Relaxed structures from a DFT study of interstitial Zn near the interface of amorphous Al2O3 on amorphous InGa3Zn2O8

They can include metastable forms and reference structures, such as a clean host or a free molecule. Learned potentials proposed many of the starting structures, and made any amorphous part.

A periodic cell (Al52Ga30In10O158Zn21, charge +1, net moment 1 μB), relaxed in r2SCAN:
271
Lattice="11 0 0 0 11 0 0 0 25.3497" pbc="T T T"
Ga 8.375 3.88 0.195
O 7.868 9.215 0.337
O 0.29 9.899 0.271
In 2.489 3.954 0.403
Zn 3.441 0.972 0.588
Zn 5.367 10.273 0.731
O 5.844 7.066 0.93
Ga 5.556 5.138 0.998
Ga 9.588 9.046 0.952
Zn 8.125 0.922 1.081
O 3.697 5.472 1.126
Ga 3.244 7.269 1.088
O 5.712 3.045 1.175
O 8.945 5.361 1.205
In 10.942 6.161 1.258
O 1.441 7.767 1.25
O 9.016 2.696 1.539
O 3.537 10.227 1.614
O 2.927 2.404 1.726
Zn 0.013 2.822 1.743
O 0.405 0.927 1.767
Zn 1.53 9.892 1.868
O 6.404 0.298 2.026
O 9.071 10.567 2.151
O 0.771 4.468 2.333
O 9.868 7.75 2.356
Ga 5.961 2.014 2.641
O 3.938 7.871 2.721
O 5.977 5.349 2.836
Zn 8.346 6.334 2.845
Ga 5.643 7.187 3.159
O 7.301 7.902 3.25
Ga 10.367 0.324 3.272
Zn 8.756 3.529 3.291
Ga 2.794 2.004 3.503
Ga 3.867 9.818 3.453
In 7.379 9.928 3.458
O 0.453 9.782 3.585
O 7.335 2.266 3.819
O 2.725 0.258 3.928
O 4.637 2.402 3.92
O 1.079 6.726 3.874
Zn 4.797 4.481 4.022
Ga 10.797 8.029 3.954
Ga 1.289 4.821 4.091
O 10.018 1.887 4.248
O 8.748 5.109 4.299
O 5.479 9.865 4.321
Zn 2.914 7.124 4.453
O 1.725 2.934 4.6
O 3.126 5.162 4.707
O 8.772 10.653 4.887
O 5.119 7.203 5.04
O 3.073 8.945 5.05
Ga 8.306 1.469 5.233
Zn 1.655 10.276 5.173
O 10.084 7.96 5.619
Ga 5.443 2.325 5.663
O 5.926 4.125 5.66
O 0.528 4.716 5.822
Zn 10.707 2.925 5.865
Ga 4.838 8.89 5.948
O 6.684 1.078 6.146
In 7.831 4.933 6.216
Zn 4.842 5.892 6.381
O 8.77 2.816 6.502
In 2.428 3.894 6.578
Zn 10.77 6.32 6.64
In 9.072 9.466 6.665
O 0.597 10.293 6.715
O 3.96 2.383 6.753
O 6.994 9.062 7.031
O 4.615 10.482 6.971
O 0.935 2.492 7.449
O 9.204 5.71 7.489
O 1.369 7.055 7.484
O 6.348 5.979 7.596
Ga 6.406 10.771 7.553
Zn 1.502 0.642 7.729
O 3.692 5.107 7.729
O 4.284 8.044 7.728
Ga 0.871 8.748 7.801
O 8.61 0.126 8.086
Ga 4.398 1.907 8.474
In 8.011 2.242 8.49
O 10.111 8.873 8.478
Ga 3.884 9.781 8.59
O 6.1 1.242 8.731
Zn 2.945 6.745 8.684
In 6.213 7.778 8.747
O 3.118 0.692 8.882
Ga 5.442 4.818 8.917
O 2.088 9.422 8.958
O 7.125 4.023 9.133
Ga 0.35 2.744 9.227
Zn 8.78 5.163 9.275
O 9.629 3.223 9.531
O 5.602 9.765 9.483
O 0.209 0.84 9.644
O 4.472 3.301 9.659
O 1.617 3.968 9.795
Ga 9.539 10.901 9.754
O 4.884 6.312 9.917
O 7.823 7.257 9.949
Ga 9.536 7.903 9.941
Zn 1.876 0.001 10.334
O 10.17 6.248 10.321
Zn 6.286 0.289 10.581
O 8.202 1.013 10.556
O 2.282 6.931 10.692
Ga 3.067 3.353 10.822
O 9.78 9.476 10.999
In 0.831 5.435 11.167
O 3.015 9.852 11.349
O 2.405 1.767 11.503
In 9.11 2.611 11.649
Zn 7.755 6.321 11.738
Ga 4.323 6.428 11.695
Ga 2.206 8.357 11.935
O 5.292 1.088 12.045
O 10.989 3.536 11.974
O 3.483 4.699 12.033
O 8.233 4.506 12.165
O 6.001 6.964 12.357
Zn 3.639 0.251 12.52
O 10.261 1.116 12.837
Ga 1.039 1.608 12.793
Ga 9.822 9.111 12.853
O 3.47 7.507 13.018
O 8.462 7.849 12.962
O 0.62 8.352 12.997
O 0.636 5.662 13.286
Ga 6.163 1.926 13.392
O 1.93 0.118 13.499
Ga 6.693 8.276 13.499
O 8.009 2.166 13.626
O 5.974 3.736 13.666
Al 0.042 4.08 13.682
O 6.562 10.075 13.747
Al 7.819 4.123 13.841
Zn 4.098 4.202 13.756
O 1.263 2.878 14.087
Al 0.716 7.079 14.274
O 9.713 10.042 14.441
Ga 9.443 0.967 14.585
O 9.549 4.072 14.621
O 7.5 5.634 14.81
Al 3.739 7.535 14.829
O 4.205 5.742 15.034
O 5.51 1.404 15.101
O 5.774 7.65 15.078
O 3.362 9.345 15.084
Al 1.998 10.514 15.121
O 2.091 6.827 15.295
O 10.348 7.304 15.329
Al 6.481 10.889 15.279
O 3.298 3.462 15.499
Al 5.879 5.828 15.625
Al 8.789 6.522 15.727
Al 1.473 2.542 15.849
O 8.07 0.416 15.896
O 10.543 1.926 15.922
Al 2.573 5.165 15.896
Al 9.973 9.016 15.942
O 2.316 0.98 16.045
O 0.703 9.683 16.046
O 8.29 8.239 16.101
Al 4.809 2.739 16.152
O 0.885 4.311 16.162
Al 9.86 3.602 16.409
O 5.84 4.164 16.479
O 5.763 9.859 16.491
Al 6.603 8.257 16.713
Al 4.096 9.424 16.7
O 8.138 2.92 16.986
O 9.025 5.225 16.962
O 4.117 7.715 17.013
O 6.697 6.421 17.196
Al 7.344 4.472 17.378
Al 8.049 1.248 17.463
O 2.729 5.353 17.643
O 4.391 1.993 17.659
O 2.977 10.236 17.683
O 1.622 2.547 17.816
Al 1.216 9.646 17.77
Al 2.771 1.065 17.908
O 10.274 9.128 18.109
O 10.374 3.489 18.227
Al 1.256 4.376 18.209
Al 2.982 7.027 18.164
O 6.614 0.664 18.317
O 1.508 7.99 18.258
O 6.901 8.604 18.438
O 9.419 0.819 18.507
Al 10.996 1.823 18.549
O 0.961 0.211 18.605
O 0.208 5.773 18.579
Al 9.555 5.11 18.933
Al 7.33 6.916 18.938
Al 10.846 7.472 18.95
O 7.519 4.891 19.103
O 9.078 6.916 19.092
Al 5.232 1.63 19.209
Al 6.467 10.141 19.348
Al 9.523 10.235 19.342
O 3.505 0.975 19.663
O 3.612 6.845 19.801
O 4.863 9.386 19.756
O 1.966 4.27 20.026
O 6.033 3.008 20.123
O 8.021 9.969 20.233
O 0.535 1.895 20.269
O 6.165 6.644 20.296
Al 1.032 0.146 20.474
Al 6.247 4.8 20.543
O 5.875 0.555 20.622
O 2.176 9.728 20.589
Al 3.81 10.508 20.631
O 9.864 4.726 20.653
O 0.266 7.52 20.682
Al 4.947 7.9 20.749
Al 3.022 5.505 20.78
O 10.483 10.332 20.795
Al 1.402 3.053 21.197
O 4.466 4.677 21.423
Al 6.677 1.928 21.454
Al 0.138 5.828 21.491
Al 1.798 8.141 21.556
O 1.883 6.243 21.902
Al 7.748 9.63 21.933
O 8.364 2.377 21.958
O 7.285 4.868 22.047
O 3.649 8.154 21.998
O 6.122 8.991 22.032
Al 8.988 4.22 22.13
O 2.787 2.442 22.202
O 1.099 0.378 22.27
O 0.504 3.964 22.379
O 3.987 10.887 22.421
Al 4.207 3.405 22.648
Al 10.723 10.17 22.603
O 9.201 9.035 22.741
O 5.724 2.515 22.834
O 9.91 6.014 22.761
O 7.287 0.133 22.87
Al 2.588 0.818 22.999
O 0.9 8.816 23.059
Al 5.552 10.53 23.234
Al 8.531 1.374 23.446
Al 6.668 5.69 23.479
Al 9.367 7.444 23.542
O 5.134 6.408 23.592
Al 4.259 7.867 23.601
O 10.033 0.496 23.889
O 9.336 3.777 23.931
O 7.705 7.028 23.999
Al 0.097 3.983 24.056
O 4.06 3.409 24.422
O 5.422 9.101 24.455
O 2.119 0.563 24.65
O 5.128 0.738 24.736
Al 5.756 2.503 24.722
O 2.922 7.985 24.717
O 7.589 1.963 24.845
Al 1.093 8.39 24.811
O 6.681 4.525 24.862
O 0.961 5.202 24.984
O 10.348 7.67 25.004
O 0.552 2.614 25.101
Al 6.762 8.008 25.133
Al 0.414 0.758 25.2

A periodic cell (Al52Ga30In10O158Zn21, charge +2), relaxed in r2SCAN:
271
Lattice="11 0 0 0 11 0 0 0 25.3497" pbc="T T T"
Ga 8.335 3.812 0.235
O 7.922 9.379 0.158
O 0.303 9.908 0.315
In 2.463 3.883 0.362
Zn 3.593 0.941 0.608
Zn 7.606 0.332 0.732
O 5.862 7.191 0.759
Zn 4.515 9.097 0.756
Ga 5.585 5.271 0.975
Ga 9.594 9.085 0.95
O 5.765 3.154 1.218
O 3.688 5.386 1.179
O 8.783 5.418 1.178
In 10.775 6.116 1.179
Ga 2.997 7.046 1.249
O 1.3 7.627 1.221
O 9.002 2.777 1.629
O 2.894 2.36 1.704
Zn 10.946 2.865 1.743
O 3.354 10.293 1.692
O 0.312 0.96 1.776
Zn 1.421 10.232 1.951
O 6.238 0.293 2.142
O 8.939 10.542 2.134
O 0.714 4.52 2.337
O 9.775 7.756 2.323
O 4.01 8.008 2.543
Ga 5.997 2.044 2.625
O 5.887 5.512 2.844
Zn 8.211 6.393 2.837
Ga 10.167 0.384 3.232
O 7.185 7.984 3.229
Zn 8.674 3.623 3.301
Ga 5.529 7.28 3.388
Ga 2.785 2.038 3.489
Ga 3.751 9.82 3.51
In 7.243 10.003 3.51
O 0.316 9.856 3.582
O 7.235 2.396 3.94
O 4.605 2.492 3.882
Ga 10.708 8.071 3.894
O 2.659 0.301 3.976
Zn 4.691 4.557 3.97
O 1.004 6.777 3.962
Ga 1.242 4.861 4.082
O 9.957 1.914 4.286
O 8.659 5.195 4.324
O 5.348 9.819 4.397
O 1.71 2.979 4.573
O 3.056 5.232 4.807
O 8.683 10.702 4.896
O 2.92 8.95 5.069
Zn 1.506 10.35 5.148
O 5.044 7.247 5.182
Ga 8.263 1.522 5.252
Zn 2.405 7.1 5.307
Ga 5.458 2.409 5.594
O 5.869 4.225 5.635
O 9.973 8.008 5.556
O 0.474 4.725 5.824
Zn 10.654 2.947 5.89
Ga 4.651 8.905 6.003
O 6.627 1.105 6.145
In 7.776 4.961 6.25
Zn 4.795 5.834 6.417
O 8.721 2.845 6.54
Zn 10.648 6.368 6.521
In 2.398 3.86 6.559
O 3.995 2.424 6.736
In 9.088 9.543 6.69
O 0.475 10.317 6.7
O 4.519 10.48 7.016
O 1.466 7.132 7.118
O 7.027 9.142 7.124
O 0.919 2.467 7.445
O 9.186 5.707 7.5
Ga 6.301 10.796 7.502
O 6.293 6.007 7.644
Ga 0.858 8.737 7.717
Zn 1.442 0.585 7.799
O 3.597 5.117 7.758
O 4.199 8.068 7.814
O 8.776 0.173 8.141
O 10.127 8.636 8.356
Ga 4.401 1.927 8.456
In 8.019 2.222 8.528
O 6.1 1.226 8.726
Ga 3.83 9.809 8.692
Zn 2.935 6.716 8.753
In 6.182 7.827 8.766
O 3.111 0.736 8.9
O 1.987 9.527 8.871
Ga 5.443 4.835 8.966
O 7.121 4.02 9.093
Ga 0.359 2.759 9.226
Zn 8.768 5.136 9.282
O 5.543 9.774 9.536
O 9.64 3.229 9.553
O 0.231 0.883 9.697
O 4.473 3.315 9.652
O 1.602 3.979 9.821
Ga 9.511 7.904 9.908
Ga 9.554 10.987 9.852
O 4.85 6.317 9.969
O 7.777 7.348 9.969
Zn 1.887 0.058 10.383
O 10.028 6.226 10.418
O 2.017 6.965 10.529
Zn 6.28 0.282 10.59
O 8.184 1.054 10.592
Ga 3.068 3.365 10.83
O 9.833 9.483 10.943
In 0.73 5.403 11.206
O 3.034 9.804 11.251
O 2.436 1.759 11.493
In 9.159 2.629 11.705
Zn 7.904 6.334 11.741
Ga 4.505 6.351 11.79
Ga 2.209 8.295 11.834
O 3.545 4.689 12.039
O 5.301 1.051 12.064
O 0.013 3.538 12.077
O 8.207 4.478 12.147
O 6.13 6.911 12.416
Zn 3.67 0.169 12.508
O 10.286 1.048 12.79
Ga 1.058 1.564 12.772
Ga 9.892 9.138 12.827
O 3.505 7.478 12.921
O 8.541 7.871 12.943
O 0.66 8.348 12.96
O 0.687 5.663 13.299
Ga 6.191 1.885 13.405
O 1.961 0.049 13.455
Ga 6.785 8.263 13.538
O 8.039 2.129 13.628
O 5.992 3.696 13.667
Zn 4.104 4.128 13.77
Al 7.834 4.112 13.836
O 6.6 10.059 13.76
Al 0.173 4.082 13.857
O 1.384 2.794 14.042
Al 0.741 7.096 14.264
O 9.742 10.035 14.43
Ga 9.461 0.948 14.576
O 9.552 4.046 14.599
O 7.518 5.625 14.799
Al 3.772 7.521 14.762
O 4.225 5.726 14.99
O 5.541 1.378 15.114
O 5.788 7.637 15.074
O 3.41 9.317 15.058
Al 2.035 10.483 15.101
O 2.132 6.851 15.262
O 10.371 7.298 15.321
Al 6.508 10.863 15.299
O 3.329 3.451 15.517
Al 5.894 5.814 15.618
Al 8.814 6.505 15.719
Al 1.535 2.523 15.814
O 8.1 0.385 15.909
O 10.575 1.916 15.88
O 0.87 4.316 15.881
Al 2.571 5.17 15.858
Al 9.99 9.008 15.938
O 2.346 0.951 16.025
O 0.732 9.658 16.022
O 8.303 8.226 16.075
Al 4.839 2.718 16.16
Al 9.866 3.579 16.38
O 5.862 4.15 16.475
O 5.786 9.831 16.506
Al 6.626 8.233 16.723
Al 4.12 9.374 16.696
O 9.058 5.207 16.944
O 8.166 2.896 16.968
O 4.149 7.674 17.036
O 6.736 6.398 17.183
Al 7.378 4.451 17.359
Al 8.067 1.229 17.469
O 2.678 5.333 17.61
O 4.405 1.964 17.655
Al 1.235 9.631 17.748
O 2.998 10.204 17.655
O 1.651 2.575 17.76
Al 2.787 1.033 17.894
O 10.288 9.127 18.095
O 10.43 3.486 18.19
Al 2.983 7.004 18.167
O 6.636 0.646 18.335
Al 1.293 4.353 18.318
O 1.513 7.977 18.251
O 6.948 8.579 18.446
O 9.456 0.817 18.494
Al 0.028 1.808 18.518
O 1.012 0.215 18.569
O 0.23 5.751 18.602
Al 9.566 5.087 18.933
Al 7.352 6.878 18.924
Al 10.863 7.461 18.955
O 7.586 4.828 19.084
O 9.1 6.896 19.094
Al 5.234 1.594 19.202
Al 6.485 10.103 19.347
Al 9.54 10.236 19.34
O 3.507 0.955 19.666
O 3.579 6.827 19.812
O 4.878 9.362 19.752
O 6.048 2.965 20.111
O 1.986 4.249 20.061
O 0.575 1.884 20.238
O 6.114 6.527 20.171
O 8.039 10.033 20.245
Al 1.092 0.138 20.457
Al 6.263 4.75 20.508
O 5.832 0.517 20.641
O 2.235 9.739 20.623
O 9.878 4.703 20.658
O 0.297 7.504 20.69
Al 5.01 7.858 20.739
Al 3.894 10.514 20.677
Al 3.043 5.495 20.814
O 10.546 10.307 20.759
Al 1.41 3.019 21.221
Al 6.663 1.896 21.449
O 4.479 4.635 21.414
Al 0.158 5.808 21.496
Al 1.833 8.134 21.552
O 1.897 6.218 21.939
O 6.26 8.643 21.877
Al 7.705 9.566 21.916
O 8.35 2.327 21.966
O 7.294 4.851 22.024
O 3.663 8.139 21.994
Al 8.985 4.184 22.126
O 2.791 2.428 22.228
O 1.103 0.383 22.273
O 0.489 3.922 22.384
O 4.017 10.906 22.503
Al 4.218 3.389 22.65
Al 10.738 10.157 22.573
O 9.22 9.041 22.692
O 5.725 2.476 22.847
O 9.948 5.99 22.781
O 7.229 0.061 22.915
Al 2.575 0.814 23.032
O 0.938 8.809 23.092
Al 6.672 5.701 23.444
Al 8.523 1.341 23.456
Al 9.389 7.453 23.484
Al 5.501 10.784 23.491
O 5.103 6.345 23.565
Al 4.267 7.823 23.575
O 10.036 0.474 23.878
O 9.301 3.765 23.947
O 7.726 7.042 23.947
Al 0.06 3.987 24.047
O 5.418 9.14 24.35
O 4.071 3.443 24.42
O 2.138 0.593 24.7
Al 5.773 2.612 24.762
O 6.664 4.521 24.829
O 5.185 0.852 24.877
O 7.597 1.917 24.878
O 3.025 8.044 24.874
Al 1.076 8.403 24.856
O 0.946 5.187 24.985
O 10.299 7.714 24.985
Al 6.831 8.117 25.002
O 0.534 2.625 25.103
Al 0.398 0.783 25.18

A periodic cell (Al52Ga30In10O158Zn21, charge +2), relaxed in r2SCAN:
271
Lattice="11 0 0 0 11 0 0 0 25.3497" pbc="T T T"
Ga 8.406 3.948 0.234
O 7.873 9.29 0.242
O 0.273 9.929 0.278
In 2.466 4.039 0.44
Zn 3.349 0.96 0.68
Ga 9.562 9.064 0.891
Zn 5.3 10.068 0.857
Zn 8.075 0.865 1.038
Ga 5.449 4.914 1.01
O 3.752 5.609 0.997
Ga 3.473 7.484 1.005
O 5.512 8.013 1.072
O 1.549 7.786 1.169
O 5.747 3.046 1.252
O 9.012 5.377 1.267
In 0.008 6.239 1.266
O 8.968 2.699 1.538
O 2.951 2.482 1.746
Zn 10.971 2.88 1.715
O 3.442 10.243 1.686
O 0.385 0.994 1.762
Zn 1.489 9.743 1.863
O 6.371 0.28 2.051
O 9.052 10.582 2.159
O 0.827 4.491 2.298
O 9.877 7.802 2.324
Ga 5.954 1.961 2.699
O 5.938 5.568 2.682
Zn 8.331 6.354 2.857
O 3.767 7.882 2.852
Ga 10.373 0.365 3.225
Ga 5.578 7.409 3.152
Zn 8.743 3.527 3.299
O 7.319 7.917 3.294
Ga 2.804 2.059 3.522
Ga 3.779 9.832 3.519
In 7.381 9.944 3.47
O 0.448 9.816 3.587
O 0.995 6.733 3.849
O 7.325 2.275 3.853
O 4.641 2.494 3.919
O 2.758 0.334 4.036
Zn 4.864 4.647 4.004
Ga 10.743 8.07 3.954
Ga 1.281 4.839 4.082
O 10.007 1.887 4.259
O 8.701 5.106 4.306
O 5.447 9.797 4.287
Zn 2.817 7.151 4.485
O 1.705 2.963 4.605
O 3.121 5.189 4.683
O 8.729 10.661 4.921
O 5.116 7.225 5.06
O 3.001 8.97 5.13
Zn 1.609 10.348 5.194
Ga 8.305 1.475 5.256
O 5.935 4.202 5.614
O 10.034 7.976 5.61
Ga 5.458 2.402 5.651
O 0.517 4.733 5.817
Zn 10.699 2.94 5.875
Ga 4.781 8.885 5.968
O 6.658 1.115 6.149
In 7.817 4.961 6.248
Zn 4.796 5.957 6.42
O 8.77 2.822 6.516
In 2.42 3.907 6.569
Zn 10.751 6.34 6.624
In 9.071 9.494 6.692
O 0.512 10.312 6.704
O 3.992 2.443 6.754
O 4.591 10.484 6.961
O 7.001 9.101 7.066
O 0.942 2.488 7.445
O 1.383 7.073 7.401
O 9.206 5.717 7.502
Ga 6.364 10.791 7.536
O 6.32 6.011 7.612
O 3.658 5.128 7.736
Zn 1.458 0.608 7.776
O 4.257 8.052 7.76
Ga 0.855 8.745 7.759
O 8.669 0.15 8.11
O 10.109 8.802 8.444
Ga 4.405 1.934 8.472
In 8.026 2.233 8.514
Ga 3.863 9.804 8.601
O 6.104 1.25 8.726
Zn 2.886 6.738 8.716
In 6.19 7.809 8.771
O 3.127 0.721 8.867
Ga 5.432 4.839 8.929
O 2.043 9.506 8.883
O 7.12 4.029 9.059
Ga 0.359 2.752 9.223
Zn 8.77 5.148 9.285
O 9.641 3.23 9.543
O 5.579 9.792 9.482
O 0.222 0.855 9.648
O 4.471 3.324 9.658
O 1.605 3.974 9.811
Ga 9.548 10.937 9.795
O 4.866 6.319 9.949
Ga 9.518 7.907 9.933
O 7.792 7.316 9.964
Zn 1.903 0.026 10.346
O 10.069 6.233 10.389
Zn 6.29 0.296 10.579
O 8.204 1.04 10.565
O 2.102 6.94 10.599
Ga 3.062 3.359 10.829
O 9.802 9.483 10.976
In 0.755 5.407 11.203
O 3.034 9.805 11.284
O 2.422 1.744 11.468
In 9.161 2.614 11.691
Zn 7.861 6.319 11.744
Ga 4.453 6.368 11.759
Ga 2.211 8.305 11.872
O 3.53 4.685 12.037
O 5.302 1.053 12.054
O 0.01 3.539 12.059
O 8.2 4.468 12.135
O 6.093 6.915 12.4
Zn 3.669 0.174 12.507
O 10.283 1.051 12.798
Ga 1.057 1.551 12.762
Ga 9.87 9.125 12.842
O 3.503 7.48 12.954
O 8.519 7.852 12.954
O 0.647 8.347 12.978
O 0.681 5.659 13.3
Ga 6.184 1.881 13.403
O 1.962 0.052 13.464
Ga 6.757 8.253 13.528
O 8.032 2.12 13.619
O 5.989 3.691 13.674
Al 0.165 4.073 13.837
Zn 4.104 4.136 13.763
Al 7.833 4.101 13.828
O 6.576 10.048 13.761
O 1.376 2.785 14.03
Al 0.733 7.087 14.27
O 9.727 10.031 14.437
Ga 9.454 0.946 14.573
O 9.547 4.034 14.587
O 7.514 5.614 14.795
Al 3.764 7.513 14.783
O 4.216 5.716 15.002
O 5.527 1.371 15.111
O 5.782 7.625 15.08
O 3.4 9.312 15.075
Al 2.029 10.479 15.102
O 2.12 6.84 15.276
O 10.364 7.295 15.328
Al 6.494 10.855 15.297
O 3.317 3.442 15.509
Al 5.889 5.796 15.613
Al 8.805 6.502 15.714
Al 1.523 2.515 15.803
Al 2.554 5.152 15.85
O 8.084 0.382 15.904
O 10.573 1.908 15.885
O 0.851 4.304 15.868
Al 9.98 9.005 15.941
O 2.339 0.947 16.03
O 0.723 9.659 16.024
O 8.293 8.221 16.078
Al 4.828 2.714 16.154
Al 9.877 3.584 16.368
O 5.858 4.138 16.477
O 5.777 9.828 16.515
Al 6.615 8.223 16.713
Al 4.109 9.372 16.709
O 9.061 5.204 16.939
O 8.171 2.896 16.951
O 4.138 7.668 17.037
O 6.738 6.38 17.179
Al 7.379 4.442 17.354
Al 8.059 1.234 17.456
O 2.666 5.312 17.601
O 4.394 1.972 17.657
Al 1.226 9.629 17.747
O 2.988 10.206 17.669
O 1.642 2.573 17.758
Al 2.773 1.038 17.89
O 10.273 9.123 18.088
O 10.423 3.485 18.191
Al 2.965 6.98 18.15
O 1.502 7.968 18.238
O 6.627 0.669 18.336
Al 1.309 4.337 18.347
O 6.931 8.564 18.441
O 9.439 0.816 18.488
Al 0.013 1.807 18.507
O 0.991 0.213 18.567
O 0.244 5.734 18.648
Al 9.565 5.069 18.928
Al 7.348 6.863 18.903
Al 10.851 7.456 18.938
O 7.591 4.787 19.091
O 9.093 6.879 19.065
Al 5.21 1.608 19.208
Al 6.47 10.103 19.32
Al 9.518 10.233 19.329
O 3.48 0.972 19.664
O 4.861 9.362 19.722
O 3.579 6.784 19.785
O 2.038 4.224 20.08
O 6.095 6.484 20.122
O 0.566 1.902 20.228
O 5.992 2.972 20.189
O 8.015 10.029 20.233
Al 1.062 0.147 20.447
Al 6.285 4.749 20.538
O 5.798 0.503 20.618
O 2.214 9.748 20.615
Al 3.871 10.516 20.645
O 9.846 4.722 20.664
O 0.261 7.542 20.669
Al 5.005 7.832 20.664
O 10.51 10.324 20.753
Al 3.04 5.504 20.854
Al 1.39 3.028 21.237
Al 6.668 1.84 21.461
Al 0.11 5.858 21.472
Al 1.811 8.146 21.532
O 4.483 4.714 21.585
O 6.29 8.527 21.814
O 1.85 6.244 21.913
O 3.687 8.092 21.926
Al 7.673 9.544 21.906
O 8.313 2.406 21.986
O 7.244 4.911 22.109
Al 8.971 4.264 22.159
O 1.056 0.412 22.253
O 2.764 2.452 22.282
O 0.465 3.948 22.384
O 3.973 10.922 22.469
Al 10.696 10.175 22.563
Al 4.208 3.368 22.704
O 9.887 6.035 22.747
O 9.179 9.057 22.729
O 7.219 0.139 22.795
O 5.636 2.289 22.886
Al 2.529 0.809 23.011
O 0.897 8.843 23.026
Al 5.481 0.018 23.428
Al 8.508 1.361 23.436
Al 6.697 5.798 23.547
Al 4.352 8.14 23.513
Al 9.397 7.477 23.554
O 10.008 0.51 23.888
O 9.314 3.823 23.963
O 5.349 6.787 24.004
Al 0.085 4.004 24.058
O 7.803 7.027 24.159
O 5.504 9.391 24.21
O 4.144 3.517 24.481
O 2.092 0.579 24.668
O 3.004 8.224 24.651
O 7.549 1.936 24.831
Al 5.759 2.532 24.807
Al 1.148 8.449 24.771
O 6.674 4.568 24.913
O 5.056 0.849 24.97
O 0.958 5.231 24.97
O 10.408 7.698 24.991
Al 6.652 8.142 24.988
O 0.539 2.641 25.105
Al 0.388 0.779 25.21
